Simulation summary

1. Ga5 P3 S1 Se2 (space group Pmm2): HSE06 net magnetic moment 0.00 μB/atom
2. calcium nitride hydride (Ca2NH) (space group I41/amd): r2SCAN+D3 density 2.56 g/cm³, energy above competing phases 12 meV/atom
3. Lu2 N6 Re1 Ta1 (space group Pc): HSE06 computed least direct gap 1.69 eV, computed band gap with spin-orbit coupling 1.60 eV
4. InTi4N3 (space group P63/mmc): PBEsol formation energy -1.58 eV/atom
5. Sc3CS2 (space group P-3m1): PBEsol phonon-limited resistivity at 300 K along the best direction 19.94 μΩ cm, ratio of the highest to the lowest resistivity by direction 1.06, phonon-limited resistivity at 77 K by Ziman's formula 1.84 μΩ cm, rise of the phonon-limited resistivity with temperature at 300 K 0.41 % per K, Drude lifetime of the electrons at 300 K 12.3 fs, plasma energy in PBEsol 4.42 eV
6. Ca2 N3 V1 (space group C2/c): r2SCAN net magnetic moment 0.00 μB/atom
7. Hg2Mo2O7 (space group P-1): r2SCAN with independent particles and HSE06's gap electronic permittivity by independent particles 5.72, Abbe number 12.3, spread of the onset of absorption between polarisations 0.31 eV, limiting solar efficiency of a film 500 nm thick 2.4 %, absorption coefficient at 589 nm 0.00 per μm
8. Ho1 Zn2 (space group Imma): r2SCAN density 8.49 g/cm³, energy above competing phases -50 meV/atom, states at Fermi level 0.53 per eV per atom
9. S4 Si1 Sn2 (space group C2/c): r2SCAN+rVV10 mean electron effective mass 0.57 m_e
10. Ag3 Hg2 Y3 (space group P-62m): r2SCAN spin polarisation of the current, negative for the minority spin 0.0 %
11. K1 Li1 Se1 (space group P4/nmm): r2SCAN+rVV10 static dielectric constant 7.5
12. Fe1 Ir3 (space group P4/mmm): r2SCAN largest atomic moment 3.05 μB, magnetisation 0.00 T, size of the spin polarisation at Fermi level 0.0 %, lead of parallel spins over the best other order -73 meV per magnetic atom
13. Ge1 O6 Pb1 Te1 (space group P312): r2SCAN volume 13.7 Å³/atom
14. Cr1 Li1 Se6 Sn2 (space group P-31m): r2SCAN+rVV10 formation energy -0.70 eV/atom
15. B-tantalum pentoxide, temperature: 300: r2SCAN lattice thermal conductivity in its best direction at 300 K by the Boltzmann equation in r2SCAN 11.66 W/(m K), mean lattice thermal conductivity with one isotope of each element at 300 K by the Boltzmann equation in r2SCAN 9.04 W/(m K), share of the heat-carrying phonons' scattering that is by four-phonon collisions at 300 K by the Boltzmann equation in r2SCAN 4 %, free path beyond which half of the heat is carried at 300 K by the Boltzmann equation in r2SCAN 39.2 nm
16. Al2 Ca1 Ge2 (space group P-3m1): r2SCAN density 3.69 g/cm³, cohesive energy 3.89 eV/atom, states at Fermi level 0.054 per eV per atom